First-principles data

MnFe2Sn3 in Cmmm by r²SCAN => largest atomic magnetic moment 3.24 Bohr magnetons, μ_0M 0.78 T, magnitude of the spin polarisation P at the Fermi energy 14 %, E(lowest non-FM order) − E(FM) 9 meV per magnetic atom
FeCo in Fd-3m by r2SCAN+DMFT at 600 K with a fixed double counting => spectral weight on magnetic ions normalised to the total at the poorer edge of the DMFT energy gap, assigned 0 if there is no gap or a broad band sets it 0.00 %, DMFT average long-lived local moment per Fe atom 1.95 Bohr magnetons